{"formula": "In₂O₃ in the amorphous state", "case": "In atom (bonded to 6 O at 2.13 to 2.28 Å), pristine structure from quench run 6", "xc": "LAK on r²SCAN geometries", "remark": "such values missed their lab check, which had only other elements; a learned potential made the glass", "quadrupole coupling C_Q of ¹¹⁵In [MHz]": 132}
{"formula": "α-GaN", "case": "Mg–In complex (Mg_Ga–In_Ga), charge 0, spin 1/2, about C1 symmetry, nucleus: Ga with 4 N at 1.92 to 1.95 Å, 5.05 Å from the atom with the most spin", "xc": "DD-PBE0 on HSE06 geometries", "remark": "may not be the lowest state of this charge; the cell is far too small for this state; sensitive to the k-mesh; the isotropic part lacks core polarization", "isotropic ⁶⁹Ga hyperfine coupling a [MHz]": -30.3, "axial ⁶⁹Ga hyperfine coupling b (A∥ = a + 2b) [MHz]": 1.57}
{"formula": "antiparallel bilayer of CdI2-type ZnBr2 on ZrS2 midway between AbC AcB and AbC BaC stacking", "case": "site order bottom to top, uppercase = anion, coherently strained layers", "xc": "DFT (LDA)", "remark": "not checked against measurements", "energy relative to AbC AcB stacking [meV per unit cell]": 18.42, "interlayer spacing between the facing atomic planes [Å]": 3.101, "electrostatic potential step (vacuum above minus below) [mV]": 142.8}
{"formula": "aqueous scission of the zirconium–oxygen bond in Zr(OH)F₂-OZr(OH)₃ (a molecular model for ZrO₂) by HF in the presence of H₃O⁺", "case": "3 additional explicit water molecules, 1 M preassociated etchant, incoming ligand binds to the metal first", "xc": "LC-ωPBE-D3(BJ)/SMD//B3LYP-D4", "remark": "this method missed its lab check; includes the metal's uptake of water; the metal may hold too few waters; forms with a further bridge, which can be much lower, were left out", "Gibbs energy of the product complex relative to the separated reactants (25 °C) [kJ/mol]": -159.0}
{"formula": "Co(NO)(a) → Co(a) + NO(a) on the (110) face of CoSi₂ exposing both Co and Si", "xc": "harmonic transition-state theory on optB88-vdW//rev-vdW-DF2", "remark": "the same calculation in rev-vdW-DF2 missed its lab check on barriers", "log10 of the forward rate constant in s⁻¹ (200 °C)": 8.2, "log10 of the forward rate constant in s⁻¹ (300 °C)": 9.2, "log10 of the forward rate constant in s⁻¹ (400 °C)": 9.9, "log10 of the backward rate constant in s⁻¹ (300 °C, per site at unit coverages)": 4.9}
{"formula": "Ga3AlP4", "sg": "P-43m", "case": "Hf on Al's site, an ordered alloy", "xc": "r²SCAN with HSE06 band edges", "remark": "spin-orbit coupling matters here, and is left out; less sure for a partly filled d or f shell; this method missed its lab check", "transition level above valence band (+1/0) [eV]": 1.68, "transition level below conduction band (+1/0) [eV]": 0.61, "transition level above valence band (0/-1) [eV]": 2.13, "transition level below conduction band (0/-1) [eV]": 0.16}
{"formula": "interstitial O near the interface of SiO2 on 4H-SiC(1-100)", "case": "0.0 Å into the 4H-SiC from interface 2, bonded to 1 C + 1 Si at charge +1, bonded to 2 Si at charge -2", "xc": "HISS", "remark": "one site in one model; a metastable level in HSE06; its rebonding leaves an atom further out short of a bond; the defect moves or rebonds away from this site; its depth differs with its charge; the same calculation in HSE06 missed its lab check", "transition level above valence band of 4H-SiC (-1/-2) [eV]": 2.75}
{"formula": "tausonite (SrTiO₃)", "case": "Pt interstitial (Ptᵢ)", "xc": "r²SCAN with HSE06 band edges", "remark": "a lower state may be missing; a charge may not be stable", "zero phonon line (electron capture at charge +3) [eV]": 2.69, "relaxation energy (electron capture at charge +3) [eV]": 0.84, "mean phonon energy (electron capture at charge +3) [meV]": 75, "lower bound on the Huang Rhys factor (electron capture at charge +3)": 11.2, "classical barrier to nonradiative capture (electron capture at charge +3) [eV]": 1.01, "emission width at 300 K (electron capture at charge +3) [eV]": 0.63}
{"formula": "clean bixbyite Y₂O₃(111) surface", "case": "etch step (*Cl)2(*O)2(*OH)3YCl → the surface without it + YCl3(g) (YCl3 leaving; once the site has reacted with 3 HCl), in-plane cell area of 1.94 nm²", "xc": "r²SCAN+rVV10", "highest occupied level of the slab (before the step, relative to vacuum) [eV]": -6.42, "lowest unoccupied level of the slab (before the step, relative to vacuum) [eV]": -3.06, "highest occupied level of the slab (after the step, with any gaseous product gone, relative to vacuum) [eV]": -5.55, "lowest unoccupied level of the slab (after the step, with any gaseous product gone, relative to vacuum) [eV]": -2.07}
{"formula": "bare anatase TiO2(001)", "case": "recoil ejection of O from the surface, single recoil event of 10.17 eV, O knocked outward at 0° to the surface normal, starting 0.01 Å below the highest atom, 2 O-Ti bonds to the substrate, 1.28 nm² supercell at 0 K", "xc": "r²SCAN molecular dynamics", "magnetic moment within the O's atomic spheres (at 59.25 fs) [μB]": 1.28, "magnetic moment within the O's atomic spheres (at 73.99 fs) [μB]": 1.35}
{"formula": "missing O atom with H added, near the boundary of amorphous HfO₂ on amorphous SiO₂", "case": "5.5 angstroms inside the SiO₂ (amorphous) from interface 1", "xc": "DFT-r2SCAN", "remark": "one site in one model; a metastable level in HSE06; the passivant doesn't stay bonded at the defect; its depth differs with its charge; the same calculation in HSE06 missed its lab check", "transition level above valence band of amorphous HfO2 (0/-1) [eV]": 2.23}
{"formula": "clean Ru(0001)", "case": "C atom (bonded to H, 2 C and Co, and to Ru of the surface; one of 4 alike) of intact adsorbed CoCp2, coverage 0.99 × 10¹⁴ cm⁻²", "xc": "r²SCAN on r²SCAN+rVV10 geometries", "remark": "may be in another magnetic state", "Bader charge of C (ground state) [e]": -0.19, "Bader charge of C (with the core hole, counting its charge) [e]": -1.22, "adsorbate's gain of Bader electrons with the core hole (which overstates the charge transfer)": 0.95, "range of the initial-state C 1s shifts over the like atoms (highest less lowest) [eV]": 0.24}
{"formula": "amorphous indium-gallium oxide (3:1 In:Ga)", "case": "O atom (bonded to 4 In; 3.46 Å from the defect) at an O vacancy (charge 0; the missing O was bonded to 4 In; nearest metals In at 1.7 Å, In at 2.2 Å, In at 2.4 Å, In at 2.8 Å and In at 3.3 Å)", "xc": "HSE06 on r²SCAN geometries", "remark": "such values missed their lab check; a learned potential made the glass; it may ionize in a larger cell", "quadrupole coupling C_Q of ¹⁷O [MHz]": 2.30}
{"formula": "Ge(100)-(2×1), with one H on each dimer atom", "case": "etch step (*Ge)GeBr3 → *GeBr + GeBr2(g) (GeBr2 leaving; once the site has reacted with 2 HBr), 1.28 nm² cell", "xc": "r²SCAN+rVV10", "remark": "its k-points omit Γ, so the gap may be too wide; may include the relief of strain in an etched pit", "highest occupied level of the slab (after the step, with any gaseous product gone, relative to vacuum) [eV]": -5.13, "lowest unoccupied level of the slab (after the step, with any gaseous product gone, relative to vacuum) [eV]": -3.64}
{"formula": "gas-phase oxidative addition TaHCp2 + NH3 → TaH2(NH2)Cp2", "xc": "transition-state theory with Eckart tunneling on ωB97M-V//ωB97X-D3(BJ)", "remark": "this method missed its lab check on rates; needs a change of spin, so may be far slower; another path, which needs no crossing of spins, may set the rate; may be far slower at low pressure; strong spin-orbit coupling is left out", "log10 of the rate constant in cm³ molecule⁻¹ s⁻¹ (100 °C, singlet path, high-pressure limit)": -19.0, "log10 of the rate constant in cm³ molecule⁻¹ s⁻¹ (200 °C, singlet path, high-pressure limit)": -18.0, "log10 of the rate constant in cm³ molecule⁻¹ s⁻¹ (300 °C, singlet path, high-pressure limit)": -17.2, "log10 of the rate constant in cm³ molecule⁻¹ s⁻¹ (400 °C, singlet path, high-pressure limit)": -16.6}
{"formula": "monoclinic HfO₂", "sg": "P2₁/c, #14", "case": "Ti–Sr complex (Ti_Hf–Sr_Hf), charge -1, spin 1/2, about C1 symmetry, nucleus: Hf with 7 O at 2.02 to 2.30 Å, 2.13 Å from the atom with the most spin", "xc": "DFT-HSE06", "remark": "this charge is never the stable one", "net spin on the atom (in its Voronoi cell) [electrons]": -0.002, "net d spin on the atom (in its PAW sphere) [electrons]": -0.003}